crystal	symmetry	system	functional	result
NbO₁₀Ta₂V	Pm	N substitutional on O (site 9 of 10), 10% N doping	DFT-PBEsol	lattice constant a 3.862 Å; lattice constant b 3.792 Å; lattice constant c 12.79 Å; mean distance from the doped site to its 2 nearest neighbours 1.863 Å; change in volume per atom 0.097 %
As₂Br₂ScV	Pm	-	PBE+D3(BJ)	lattice constant a 6.098 Å; lattice constant b 3.552 Å; lattice constant c 6.312 Å; density 4.926 g/cm³; mean distance to the nearest neighbour 2.506 Å; β of the conventional cell 90.58 °